[one-shot HSE06 on r2SCAN+rVV10 orbitals and geometries] freestanding ZrO₂ membrane with (111) faces and 5 cation layers, derived from the polar oIII polymorph (Pca2_1), polar axis [001], H₂O-covered surfaces (5 H₂O/46 Å² each) (remark: not checked against measurements; some molecules are loosely bound and turn easily; sensitive to the arrangement of H): ionization energy shift with respect to the bare film (referenced to the bulk band edge, average of both faces) = -0.99 eV